Within HSE06 at r²SCAN's lattice, the V_N–P_N pair in gallium mononitride (Cs-symmetric defect, net charge -1) is found to have a mean distance from P to 4 Ga neighbours (for the defect's P) of 2.251 Å.